| Formula | Case | Functional | Remark | (+6/+5) charge transition level above the VBM of amorphous ZrO2 [eV] |
|---|---|---|---|---|
| single oxygen vacancy flanked by 2 N that substitute for 2 O, near the interface of amorphous ZrO2 on amorphous Al2O3 | a-Al2O3 side of interface 1, d = 0.1 Å | HSE06 | one site in one model; a metastable level; involves a charge at which two N have bonded as N2 or its anion; a nearby site is lower; a lower state of another sort isn't counted; includes a wider rearrangement of the stack; an unsure charge correction; this method missed its lab check | 2.21 |